Relaxed structures from a DFT study of interstitial Zr at the Frank partial of interstitial type in Si (Fd-3m)

They can include metastable forms and reference structures, such as a clean host or a free molecule. Learned potentials proposed many of the starting structures, and made any amorphous part.

The defect in the dipole's cell (Si624Zr, charge +2), relaxed in r2SCAN:
625
Lattice="20.0514 -20.3168 -0.0005 20.2121 20.3168 -0.0013 0 0 15.3992" pbc="T T T"
Si 25.359 -12.402 0.021
Si 18.65 -9.756 0.019
Si 14.128 -9.143 0.004
Si 20.898 -9.016 0.039
Si 14.138 -6.755 0.042
Si 25.561 6.816 0.035
Si 18.8 9.02 0.036
Si 25.579 9.207 -0.001
Si 21.047 9.772 0.014
Si 14.339 12.392 0.024
Si 25.372 -10.061 0.059
Si 27.658 -9.54 0.103
Si 27.655 -7.161 0.121
Si 20.916 -6.667 0.078
Si 29.929 -6.612 0.142
Si 23.195 -5.991 0.098
Si 16.372 -5.891 0.067
Si 23.228 -3.617 0.136
Si 16.381 -3.513 0.117
Si 11.799 -2.803 0.119
Si 18.658 -2.738 0.127
Si 21.04 2.748 0.118
Si 27.883 3.028 0.133
Si 23.322 3.53 0.099
Si 16.454 3.603 0.137
Si 23.335 5.915 0.054
Si 16.498 5.978 0.097
Si 9.779 6.554 0.131
Si 18.776 6.669 0.074
Si 12.045 7.132 0.118
Si 12.042 9.511 0.103
Si 14.324 10.048 0.058
Si 29.945 -4.231 0.2
Si 25.515 -2.927 0.166
Si 18.705 -0.366 0.19
Si 20.979 0.375 0.19
Si 14.167 2.893 0.165
Si 9.759 4.159 0.176
Si 25.506 -0.513 0.264
Si 14.175 0.474 0.277
Si 11.914 -0.291 0.424
Si 27.783 0.154 0.46
Si 8.295 -1.332 1.471
Si 31.413 1.369 1.535
Si 6.006 -1.132 1.597
Si 33.695 1.149 1.643
Si 33.747 -1.113 1.699
Si 5.949 1.129 1.656
Si 3.838 1.956 1.743
Si 22.083 18.352 1.734
Si 19.749 -19.147 1.761
Si 17.564 -15.991 1.843
Si 6.382 -4.755 1.84
Si 8.501 -3.625 1.84
Si 35.853 -1.952 1.754
Si 37.817 1.984 1.752
Si 31.19 3.673 1.839
Si 33.311 4.805 1.845
Si 22.127 16.012 1.834
Si 19.935 19.16 1.758
Si 24.118 -16.063 1.872
Si 19.76 -15.201 1.858
Si 26.443 -13.257 1.945
Si 13.089 -13.185 1.872
Si 19.758 -12.871 1.9
Si 15.273 -12.218 1.891
Si 21.992 -12.147 1.92
Si 15.277 -9.862 1.927
Si 10.813 -9.554 1.892
Si 17.506 -9.013 1.947
Si 10.858 -7.176 1.886
Si 33.333 -4.742 1.908
Si 35.627 -4.253 1.875
Si 6.363 4.736 1.899
Si 28.845 7.234 1.887
Si 22.196 9.033 1.94
Si 28.892 9.617 1.884
Si 24.419 9.903 1.922
Si 17.706 12.152 1.92
Si 24.428 12.259 1.885
Si 19.939 12.884 1.896
Si 13.254 13.247 1.949
Si 26.609 13.238 1.865
Si 19.935 15.215 1.856
Si 28.743 -10.454 2.031
Si 22.011 -9.812 1.961
Si 24.287 -9.191 1.985
Si 24.307 -6.829 2.02
Si 17.519 -6.652 1.987
Si 26.589 -6.219 2.045
Si 12.98 -6.019 1.97
Si 19.781 -5.883 2.006
Si 12.966 -3.585 2.034
Si 19.81 -3.52 2.046
Si 15.227 -2.732 2.048
Si 24.455 2.736 2.037
Si 19.888 3.53 2.041
Si 19.919 5.893 2.001
Si 26.719 6.076 1.962
Si 13.112 6.2 2.045
Si 22.182 6.67 1.978
Si 15.391 6.823 2.019
Si 8.696 7.486 2.041
Si 15.412 9.186 1.985
Si 17.686 9.816 1.959
Si 10.961 10.419 2.035
Si 31.009 -7.524 2.052
Si 26.622 -3.811 2.083
Si 28.903 -3.181 2.142
Si 22.098 -2.795 2.064
Si 22.126 -0.417 2.115
Si 17.569 0.423 2.121
Si 17.599 2.798 2.063
Si 10.793 3.155 2.135
Si 26.695 3.635 2.073
Si 13.073 3.796 2.08
Si 15.303 -0.339 2.175
Si 24.398 0.339 2.164
Si 10.877 0.72 2.424
Si 28.833 -0.747 2.472
Si 8.824 -0.063 3.333
Si 30.866 0.077 3.38
Si 5.028 -1.919 3.544
Si 32.536 -1.591 3.609
Si 7.15 1.597 3.575
Si 34.658 1.949 3.588
Si 20.754 -18.342 3.692
Si 2.871 -1.156 3.652
Si 36.841 -1.142 3.681
Si 2.84 1.156 3.669
Si 36.809 1.171 3.665
Si 18.926 18.353 3.688
Si 20.832 -16 3.778
Si 23.05 -15.264 3.799
Si 16.47 -15.22 3.771
Si 23.081 -12.952 3.842
Si 16.437 -12.899 3.811
Si 18.649 -12.095 3.827
Si 11.958 -10.215 3.817
Si 9.706 -6.527 3.8
Si 5.176 -4.207 3.754
Si 9.726 -4.137 3.786
Si 32.246 -3.88 3.826
Si 7.446 3.88 3.821
Si 29.964 4.186 3.786
Si 34.512 4.241 3.761
Si 29.993 6.578 3.802
Si 32.126 7.738 3.797
Si 25.579 9.196 3.846
Si 27.739 10.265 3.811
Si 21.05 12.112 3.824
Si 27.785 12.63 3.79
Si 23.257 12.931 3.803
Si 16.617 12.954 3.843
Si 16.645 15.268 3.803
Si 23.221 15.251 3.765
Si 18.859 16.011 3.777
Si 25.36 -12.399 3.87
Si 25.374 -10.057 3.907
Si 18.652 -9.755 3.868
Si 14.12 -9.153 3.853
Si 20.9 -9.011 3.888
Si 14.135 -6.763 3.891
Si 20.922 -6.661 3.927
Si 23.201 -5.977 3.946
Si 16.37 -5.895 3.915
Si 23.33 5.914 3.907
Si 16.498 5.978 3.947
Si 18.776 6.669 3.923
Si 25.559 6.804 3.886
Si 18.799 9.019 3.886
Si 21.046 9.771 3.863
Si 14.325 10.049 3.909
Si 14.34 12.393 3.874
Si 27.659 -9.533 3.951
Si 27.656 -7.152 3.967
Si 29.921 -6.578 3.983
Si 29.938 -4.182 4.031
Si 23.241 -3.601 3.985
Si 16.381 -3.516 3.965
Si 25.528 -2.896 4.013
Si 11.798 -2.804 3.968
Si 18.659 -2.739 3.974
Si 18.71 -0.367 4.035
Si 20.987 0.375 4.033
Si 21.036 2.748 3.971
Si 27.91 2.825 3.97
Si 14.168 2.892 4.014
Si 23.313 3.531 3.962
Si 16.455 3.603 3.985
Si 9.759 4.159 4.026
Si 9.78 6.553 3.98
Si 12.046 7.129 3.968
Si 12.044 9.507 3.953
Si 25.519 -0.473 4.123
Si 14.174 0.473 4.126
Si 11.913 -0.292 4.274
Si 27.776 0.3 4.292
Si 8.297 -1.331 5.319
Si 6.009 -1.132 5.446
Si 31.379 1.363 5.366
Si 33.731 -1.112 5.54
Si 5.95 1.129 5.507
Si 33.666 1.15 5.482
Si 19.738 -19.147 5.613
Si 35.839 -1.948 5.605
Si 3.84 1.956 5.593
Si 37.804 1.983 5.603
Si 22.078 18.352 5.587
Si 19.928 19.16 5.612
Si 24.118 -16.063 5.721
Si 17.563 -15.992 5.689
Si 19.758 -15.202 5.706
Si 13.087 -13.192 5.716
Si 19.758 -12.871 5.747
Si 15.27 -12.221 5.737
Si 10.81 -9.556 5.738
Si 10.856 -7.179 5.734
Si 6.382 -4.755 5.686
Si 35.625 -4.249 5.723
Si 8.501 -3.625 5.687
Si 31.192 3.667 5.686
Si 6.362 4.736 5.749
Si 33.309 4.799 5.692
Si 28.838 7.234 5.73
Si 28.888 9.613 5.734
Si 24.427 12.262 5.729
Si 19.939 12.884 5.746
Si 26.609 13.238 5.708
Si 19.935 15.215 5.706
Si 22.126 16.012 5.686
Si 26.444 -13.257 5.793
Si 21.992 -12.146 5.769
Si 15.276 -9.864 5.774
Si 22.012 -9.812 5.809
Si 24.287 -9.19 5.833
Si 17.505 -9.014 5.795
Si 17.519 -6.653 5.836
Si 12.978 -6.021 5.818
Si 33.331 -4.737 5.752
Si 26.721 6.062 5.81
Si 22.178 6.67 5.829
Si 22.194 9.034 5.79
Si 15.413 9.187 5.835
Si 17.687 9.817 5.809
Si 24.415 9.908 5.762
Si 17.706 12.152 5.771
Si 13.253 13.252 5.798
Si 28.743 -10.453 5.878
Si 31.006 -7.517 5.886
Si 24.307 -6.827 5.867
Si 26.587 -6.214 5.892
Si 19.781 -5.883 5.854
Si 26.622 -3.807 5.926
Si 12.966 -3.587 5.882
Si 19.809 -3.52 5.895
Si 22.097 -2.793 5.911
Si 15.226 -2.733 5.896
Si 24.47 2.746 5.892
Si 17.597 2.797 5.913
Si 19.885 3.53 5.893
Si 26.727 3.619 5.873
Si 13.074 3.794 5.93
Si 19.917 5.893 5.851
Si 13.113 6.198 5.895
Si 15.391 6.823 5.869
Si 8.697 7.486 5.889
Si 10.959 10.424 5.878
Si 28.899 -3.163 5.984
Si 22.119 -0.416 5.967
Si 15.302 -0.339 6.022
Si 24.383 0.349 6.013
Si 17.568 0.422 5.966
Si 10.794 3.154 5.984
Si 28.812 -0.716 6.295
Si 10.877 0.719 6.273
Si 8.825 -0.065 7.183
Si 30.846 0.091 7.231
Si 5.032 -1.922 7.392
Si 7.152 1.597 7.425
Si 34.631 1.945 7.432
Si 20.753 -18.342 7.539
Si 32.515 -1.582 7.453
Si 2.876 -1.156 7.499
Si 36.825 -1.142 7.534
Si 2.839 1.155 7.518
Si 36.788 1.171 7.515
Si 18.915 18.354 7.542
Si 20.83 -16.001 7.627
Si 23.048 -15.265 7.648
Si 16.472 -15.221 7.617
Si 9.707 -6.521 7.646
Si 5.179 -4.21 7.604
Si 9.726 -4.134 7.634
Si 29.967 4.194 7.627
Si 34.516 4.241 7.604
Si 29.994 6.586 7.641
Si 32.128 7.743 7.64
Si 27.783 12.64 7.637
Si 23.223 15.248 7.615
Si 18.857 16.011 7.627
Si 23.079 -12.953 7.69
Si 16.439 -12.899 7.655
Si 25.359 -12.401 7.718
Si 18.65 -12.096 7.674
Si 11.959 -10.211 7.662
Si 18.651 -9.756 7.715
Si 14.12 -9.152 7.7
Si 20.899 -9.013 7.736
Si 14.134 -6.761 7.739
Si 32.247 -3.877 7.673
Si 7.446 3.88 7.67
Si 25.55 6.827 7.714
Si 18.8 9.019 7.736
Si 25.575 9.213 7.686
Si 21.047 9.772 7.713
Si 27.735 10.28 7.651
Si 21.051 12.113 7.674
Si 14.338 12.395 7.723
Si 23.26 12.928 7.653
Si 16.615 12.956 7.693
Si 16.643 15.271 7.651
Si 25.372 -10.06 7.754
Si 27.658 -9.538 7.798
Si 27.653 -7.159 7.81
Si 20.919 -6.663 7.775
Si 29.92 -6.592 7.82
Si 23.198 -5.982 7.794
Si 16.368 -5.895 7.763
Si 23.234 -3.606 7.833
Si 16.378 -3.516 7.814
Si 11.799 -2.803 7.817
Si 18.655 -2.74 7.822
Si 21.036 2.749 7.822
Si 27.903 2.838 7.806
Si 23.316 3.532 7.81
Si 16.454 3.603 7.836
Si 23.33 5.917 7.758
Si 16.498 5.978 7.796
Si 9.779 6.554 7.829
Si 18.776 6.669 7.774
Si 12.045 7.13 7.815
Si 12.043 9.508 7.797
Si 14.324 10.051 7.758
Si 29.941 -4.202 7.852
Si 25.521 -2.904 7.855
Si 18.7 -0.368 7.884
Si 20.971 0.376 7.877
Si 14.168 2.892 7.865
Si 9.759 4.159 7.875
Si 25.503 -0.483 7.962
Si 14.176 0.474 7.976
Si 11.915 -0.291 8.123
Si 27.75 0.301 8.131
Si 8.297 -1.332 9.169
Si 31.345 1.379 9.236
Si 6.008 -1.133 9.296
Si 33.635 1.155 9.332
Si 33.696 -1.107 9.392
Si 5.951 1.128 9.355
Si 3.841 1.956 9.441
Si 37.802 1.983 9.444
Si 22.085 18.351 9.434
Si 19.739 -19.147 9.459
Si 17.561 -15.992 9.538
Si 6.383 -4.755 9.538
Si 8.502 -3.626 9.538
Si 35.813 -1.942 9.459
Si 31.2 3.699 9.53
Si 33.32 4.812 9.532
Si 22.127 16.011 9.535
Si 19.938 19.16 9.455
Si 24.117 -16.062 9.57
Si 19.757 -15.203 9.557
Si 26.443 -13.258 9.643
Si 13.097 -13.178 9.557
Si 19.755 -12.873 9.597
Si 15.278 -12.216 9.582
Si 21.989 -12.15 9.618
Si 15.279 -9.859 9.621
Si 10.813 -9.544 9.582
Si 17.506 -9.014 9.643
Si 10.856 -7.17 9.581
Si 33.331 -4.735 9.6
Si 35.622 -4.247 9.572
Si 6.362 4.735 9.598
Si 26.71 6.108 9.635
Si 28.841 7.264 9.563
Si 22.195 9.036 9.641
Si 28.885 9.636 9.574
Si 24.419 9.905 9.614
Si 17.707 12.152 9.619
Si 24.428 12.26 9.582
Si 19.939 12.884 9.596
Si 26.61 13.237 9.56
Si 13.251 13.252 9.647
Si 19.934 15.215 9.555
Si 28.741 -10.454 9.727
Si 22.007 -9.817 9.658
Si 24.283 -9.199 9.681
Si 31.006 -7.525 9.727
Si 24.298 -6.839 9.715
Si 17.516 -6.653 9.684
Si 26.582 -6.234 9.738
Si 12.98 -6.016 9.667
Si 19.777 -5.887 9.702
Si 12.967 -3.583 9.732
Si 19.803 -3.523 9.743
Si 15.228 -2.732 9.747
Si 24.467 2.743 9.746
Si 19.886 3.53 9.743
Si 26.702 3.685 9.665
Si 19.918 5.894 9.702
Si 13.112 6.2 9.745
Si 22.178 6.673 9.679
Si 15.391 6.823 9.718
Si 8.696 7.485 9.739
Si 15.412 9.185 9.683
Si 17.686 9.816 9.659
Si 10.96 10.418 9.724
Si 26.609 -3.831 9.764
Si 28.904 -3.232 9.804
Si 22.089 -2.801 9.759
Si 22.095 -0.421 9.809
Si 24.353 0.336 9.839
Si 17.569 0.423 9.82
Si 17.597 2.798 9.764
Si 10.793 3.154 9.834
Si 13.073 3.796 9.78
Si 15.304 -0.338 9.874
Si 28.786 -0.817 10.102
Si 10.878 0.719 10.123
Si 8.825 -0.065 11.033
Si 30.778 0.078 11.084
Si 5.032 -1.921 11.243
Si 32.489 -1.577 11.318
Si 2.876 -1.156 11.35
Si 7.151 1.597 11.274
Si 34.643 1.956 11.258
Si 20.755 -18.342 11.384
Si 36.841 -1.143 11.368
Si 2.841 1.155 11.365
Si 36.8 1.171 11.362
Si 34.515 4.248 11.449
Si 18.927 18.353 11.383
Si 20.831 -16.001 11.477
Si 23.048 -15.266 11.498
Si 16.475 -15.22 11.47
Si 23.077 -12.954 11.541
Si 16.434 -12.899 11.506
Si 18.646 -12.101 11.525
Si 11.98 -10.164 11.51
Si 14.138 -9.128 11.55
Si 9.708 -6.523 11.499
Si 5.179 -4.21 11.455
Si 9.727 -4.135 11.486
Si 32.249 -3.881 11.527
Si 7.445 3.88 11.52
Si 30.023 4.386 11.451
Si 30.049 6.726 11.478
Si 32.175 7.808 11.484
Si 25.579 9.209 11.543
Si 27.739 10.275 11.506
Si 21.051 12.113 11.524
Si 27.784 12.638 11.49
Si 23.261 12.927 11.504
Si 16.616 12.955 11.541
Si 23.223 15.248 11.465
Si 16.643 15.269 11.498
Si 18.858 16.011 11.476
Si 25.358 -12.403 11.569
Si 25.37 -10.062 11.605
Si 18.643 -9.764 11.566
Si 27.656 -9.542 11.649
Si 20.89 -9.027 11.587
Si 14.142 -6.745 11.589
Si 20.901 -6.683 11.625
Si 23.176 -6.018 11.645
Si 16.376 -5.886 11.614
Si 27.973 3.174 11.565
Si 23.331 5.92 11.608
Si 16.497 5.978 11.647
Si 18.776 6.669 11.624
Si 25.556 6.818 11.567
Si 18.8 9.02 11.586
Si 12.042 9.51 11.649
Si 21.047 9.773 11.563
Si 14.324 10.048 11.607
Si 14.339 12.392 11.569
Si 27.65 -7.164 11.662
Si 29.923 -6.617 11.667
Si 29.949 -4.236 11.689
Si 23.195 -3.655 11.683
Si 16.383 -3.51 11.665
Si 25.471 -2.994 11.701
Si 11.8 -2.803 11.668
Si 18.66 -2.736 11.674
Si 18.707 -0.365 11.738
Si 20.981 0.377 11.737
Si 21.036 2.749 11.673
Si 14.167 2.893 11.714
Si 23.315 3.537 11.657
Si 16.453 3.603 11.686
Si 9.759 4.159 11.725
Si 9.779 6.554 11.679
Si 12.044 7.131 11.666
Si 25.351 -0.606 11.794
Si 14.175 0.474 11.826
Si 27.593 -0.033 11.921
Si 11.914 -0.291 11.974
Si 8.297 -1.332 13.02
Si 6.009 -1.132 13.146
Si 31.495 1.372 13.068
Si 33.739 -1.131 13.219
Si 5.951 1.128 13.205
Si 33.765 1.137 13.204
Si 19.745 -19.147 13.305
Si 35.853 -1.955 13.294
Si 3.84 1.956 13.29
Si 37.812 1.985 13.291
Si 22.083 18.351 13.284
Si 19.935 19.159 13.304
Si 24.118 -16.062 13.421
Si 17.564 -15.991 13.389
Si 19.759 -15.203 13.407
Si 13.092 -13.165 13.416
Si 19.754 -12.873 13.448
Si 15.282 -12.214 13.439
Si 10.821 -9.539 13.438
Si 10.86 -7.166 13.436
Si 6.383 -4.757 13.389
Si 35.625 -4.256 13.423
Si 8.502 -3.627 13.388
Si 31.199 3.739 13.361
Si 6.363 4.736 13.448
Si 33.343 4.821 13.393
Si 28.862 7.278 13.418
Si 28.893 9.649 13.437
Si 24.429 12.258 13.433
Si 19.939 12.884 13.446
Si 26.611 13.235 13.413
Si 19.935 15.215 13.405
Si 22.128 16.011 13.385
Si 26.442 -13.257 13.494
Si 21.989 -12.152 13.469
Si 15.279 -9.856 13.474
Si 22.005 -9.819 13.51
Si 24.282 -9.204 13.534
Si 17.507 -9.013 13.496
Si 17.517 -6.652 13.537
Si 12.983 -6.014 13.519
Si 33.332 -4.746 13.45
Zr 28.884 1.554 13.484
Si 26.711 3.714 13.542
Si 26.733 6.136 13.502
Si 22.179 6.673 13.529
Si 22.195 9.036 13.491
Si 15.412 9.186 13.534
Si 17.686 9.817 13.508
Si 24.42 9.902 13.468
Si 17.706 12.152 13.469
Si 13.254 13.244 13.495
Si 28.741 -10.453 13.579
Si 31.007 -7.522 13.589
Si 24.294 -6.844 13.568
Si 26.579 -6.245 13.595
Si 19.779 -5.886 13.555
Si 26.595 -3.844 13.63
Si 12.968 -3.582 13.583
Si 19.805 -3.522 13.596
Si 22.092 -2.801 13.614
Si 15.229 -2.731 13.598
Si 24.48 2.741 13.576
Si 17.596 2.798 13.613
Si 19.884 3.53 13.593
Si 13.073 3.796 13.63
Si 19.918 5.894 13.552
Si 13.111 6.201 13.595
Si 15.39 6.823 13.569
Si 8.696 7.486 13.59
Si 10.959 10.421 13.579
Si 28.91 -3.337 13.669
Si 22.11 -0.418 13.674
Si 15.304 -0.337 13.724
Si 24.379 0.333 13.719
Si 17.57 0.423 13.671
Si 10.793 3.155 13.684
Si 10.877 0.72 13.974
Si 28.905 -1.012 14.182
Si 8.824 -0.065 14.883
Si 30.907 0.049 14.976
Si 5.031 -1.921 15.093
Si 7.15 1.597 15.125
Si 20.755 -18.342 15.235
Si 32.581 -1.611 15.156
Si 2.875 -1.156 15.199
Si 36.84 -1.145 15.223
Si 2.841 1.156 15.215
Si 36.827 1.169 15.213
Si 34.681 1.963 15.156
Si 18.927 18.353 15.235
Si 20.832 -16.001 15.328
Si 23.049 -15.266 15.349
Si 16.48 -15.216 15.321
Si 5.178 -4.21 15.304
Si 9.726 -4.135 15.337
Si 29.982 4.257 15.336
Si 34.519 4.254 15.317
Si 30.009 6.649 15.339
Si 32.146 7.764 15.348
Si 27.783 12.638 15.345
Si 23.223 15.247 15.315
Si 18.859 16.01 15.326
Si 23.078 -12.953 15.392
Si 16.438 -12.895 15.362
Si 18.651 -12.096 15.378
Si 11.966 -10.191 15.366
Si 9.707 -6.523 15.352
Si 32.248 -3.899 15.375
Si 7.446 3.88 15.37
Si 27.738 10.276 15.365
Si 21.051 12.113 15.374
Si 23.26 12.927 15.355
Si 16.616 12.953 15.392
Si 16.645 15.268 15.351
